Compound, Symmetry, Case, Functional, Result, measured
GdH3, P-3c1, -, HISS, D(E) averaged from about 0.4 eV below to about 0.4 eV above E_F 0.004 states/eV per atom; maximum site-projected spin moment 6.896 Bohr magnetons, -
InP, P42/mnm, "(100) facet, slab thickness = 10.8 Å", GGA-PBEsol, EA 4.15 eV, "InP (F-43m): electron affinity 4.3 eV ((100) face, cleaned and annealed surface, UV photoemission)"